Calculated properties

CuBe2GaS4 (space group I-4) by DFT-HSE06 → computed band-gap energy 3.38 eV
Ca4O3 (space group P4/mmm) by DFT-r2SCAN → computed band-gap energy 0.00 eV
CuRh2O4 (space group I41/amd) by r2SCANh → computed band-gap energy 0.93 eV
Sc(IO3)(SeO4) (space group P3) by DFT-HSE06 → computed band-gap energy 5.76 eV
Y4Zr4O5N4I6 (space group I-4m2) by r2SCAN+rVV10 → computed band-gap energy 1.50 eV
BeF2 (space group P42/nmc) by r2SCAN0 → computed band-gap energy 11.85 eV
NdTiTe3 (space group Pnma) by HSE06+D3 (remark: 4f levels left out) → computed band-gap energy 0.00 eV
K2CrMnH7 (space group Pca21) by DFT-HSE06 → computed band-gap energy 2.46 eV
Sr2Ga6O9S2 (space group R32) by r2SCANh → computed band-gap energy 4.18 eV
WSb2F (space group P-1) by r2SCAN+rVV10 → computed band-gap energy 0.00 eV
AgCuGa2Se4 (space group I-4) by DFT-HSE06 → computed band-gap energy 1.31 eV
Fe6Al2C (space group I4/mmm) by DFT-r2SCAN → computed band-gap energy 0.00 eV
Ni3Pd3Si2B (space group P-62m) by DFT-r2SCAN → computed band-gap energy 0.00 eV
SnNb2Se4 (space group P-3m1) by DFT-HSE06 → computed band-gap energy 0.00 eV
Nb2O3 (space group C2/c) by DFT-HSE06 → computed band-gap energy 0.00 eV
Co2Ni4Si3 (space group Amm2) by DFT-r2SCAN → computed band-gap energy 0.00 eV
CuTaWO7 (space group P21/c) by r2SCAN+rVV10 → computed band-gap energy 0.71 eV
Li2Mn2GeO5 (space group Cmc21) by DFT-r2SCAN → computed band-gap energy 0.82 eV
BaYO(BO3) (space group Pnma) by DFT-HSE06 → computed band-gap energy 5.50 eV
Al2O3 (space group Pna21) by DD-r2SCANH → computed band-gap energy 9.08 eV [expt.: Al2O3 (phase not stated): band gap = 8.8 eV]
K4Mo2O7(O2) (space group Cm) by DFT-HSE06 → computed band-gap energy 4.83 eV
Cs2Te (space group Fm-3m) by r2SCAN+rVV10 → computed band-gap energy 2.09 eV [expt.: Cs2Te (Pnma): band gap = 3.3 eV]
Sr2LaCoO5 (space group Ccce) by r2SCAN+U → computed band-gap energy 1.66 eV
CoMoF7 (space group Cmmm) by r2SCAN+U+rVV10 → computed band-gap energy 1.03 eV
CaYCuO3 (space group P21/c) by DFT-r2SCAN → computed band-gap energy 3.03 eV
CoGa2Se3 (space group Pm) by r2SCAN+rVV10 → computed band-gap energy 0.00 eV
Pd2O(SO4) (space group P222) by r2SCAN+rVV10 → computed band-gap energy 0.00 eV
As4Te4ICl3 (space group R3m) by DFT-HSE06 → computed band-gap energy 1.59 eV
V4MnCo3 (space group Im-3m) by DFT-r2SCAN → computed band-gap energy 0.00 eV
Ni18GaO38 (space group R-3) by DFT-r2SCAN → computed band-gap energy 0.00 eV
Zn3Sb2 (space group C2/m), NM calculation by r2SCAN+rVV10 → computed band-gap energy 0.00 eV
SrMo6Se5S (space group Pm) by r2SCAN+rVV10 → computed band-gap energy 0.00 eV